| crystal | symmetry | case | experimental value | method | work function [eV] |
|---|---|---|---|---|---|
| La$_{3}$Au$_{4}$Ge$_{4}$ (001) surface | Immm | terminated by a half-occupied layer of La over 2 Au | - | r2SCAN | 3.27 |
| HfRhGa (10$\bar{1}$0) surface | P$\bar{6}$2m | terminated by HfRhGa over Ga | - | r2SCAN | 4.44 |
| Ta$_{3}$Ga$_{2}$ (110) surface | P4/mbm | terminated by Ga over Ta | - | r2SCAN | 4.28 |
| tetracobalt nitride (110) surface | Pm$\bar{3}$m | terminated by 2 Co over Co$_{2}$N | - | r2SCAN | 4.50 |
| EuPdCd (100) surface | Pnma | terminated by Eu over Cd | - | r2SCAN | 2.52 |
| CaPt5 | P6/mmm | (10-11) surface, ending in Pt over Pt and CaPt2 | - | r2SCAN | 4.86 |
| Pd$_{7}$Se$_{4}$ (100) surface | P2$_{1}$2$_{1}$2 | terminated by Pd over Se | - | r2SCAN | 4.94 |
| D022 TaAl3 | I4/mmm | (101) surface, ending in Al over Al and Ta | TaAl3 (phase not stated): work function 3 eV (1500 K, approximate) | r2SCAN | 3.78 |
| YCu$_{4}$Au (100) surface | F$\bar{4}$3m | terminated by a half-occupied layer of Cu over Au | - | r2SCAN | 4.30 |
| LaPd2In | P63/mmc | (0001) surface, ending in La over Pd | - | r2SCAN | 2.27 |
| Sc$_{2}$SiS (110) surface | Cmcm | terminated by Sc over S, Sc and Si | - | r2SCAN | 2.65 |
| Sc5Te3 | P63/mcm | (0001) surface, ending in 2 Sc over Sc3Te3 | - | r2SCAN | 2.93 |